Formula & Symmetry & Theory & Result & measured \\
\hline
WMoCl4F2 & Cm & r2SCAN+rVV10 & mass density 4.70 g/cm^3; energy of cohesion 4.20 eV atom⁻¹ & - \\
La(OH)3 & Imm2 & r2SCAN+D4 & mass density 4.41 g/cm^3; E$_{compound}$ − E$_{competing}$ phases 132 meV/atom & La(OH)3 (hexagonal, P63/m): density 4.445 g/cm³ \\
Na2CdSiO4 & Pmn21 & DFT-r2SCAN & mass density 3.83 g/cm^3; E$_{compound}$ − E$_{competing}$ phases 16 meV/atom; energy of cohesion 4.62 eV atom⁻¹ & - \\
Pm$_4$Bi$_2$O$_9$ & C2/m & DFT-r2SCAN & mass density 7.54 g/cm^3; E$_{compound}$ − E$_{competing}$ phases 32 meV/atom & - \\
CsRbCl2 & P4/mmm & r2SCAN+rVV10 & mass density 3.79 g/cm^3; E$_{compound}$ − E$_{competing}$ phases 5 meV/atom; energy of cohesion 3.36 eV atom⁻¹ & - \\
Mn2FeSiO5 & P-1 & r2SCAN+U & mass density 4.58 g/cm^3 & - \\
BaIr2O6 & P-31m & DFT-r2SCAN & mass density 7.55 g/cm^3; energy of cohesion 5.11 eV atom⁻¹; Fermi-level density of states 0.103 per eV per atom & - \\
Bi$_3$Al$_2$Te$_3$I$_2$Br$_7$ & Cm & r2SCAN+D4 & mass density 4.93 g/cm^3; E$_{compound}$ − E$_{competing}$ phases 23 meV/atom & - \\
Ti$_4$N$_5$ & I4/m & DFT-r2SCAN & mass density 4.74 g/cm^3; energy of cohesion 6.47 eV atom⁻¹; Fermi-level density of states 0.22 per eV per atom & - \\
Dy2Ga7Ge5 & P1 & DFT-r2SCAN & mass density 6.22 g/cm^3; Fermi-level density of states 0.298 per eV per atom & - \\
Be$_4$UN$_4$ & P-3m1 & DFT-r2SCAN & mass density 7.13 g/cm^3; E$_{compound}$ − E$_{competing}$ phases 328 meV/atom; energy of cohesion 5.42 eV atom⁻¹; Fermi-level density of states 0.23 per eV per atom & - \\
KO3 & I4/mcm & r2SCAN+rVV10 & mass density 2.28 g/cm^3; E$_{compound}$ − E$_{competing}$ phases 44 meV/atom; energy of cohesion 3.09 eV atom⁻¹ & - \\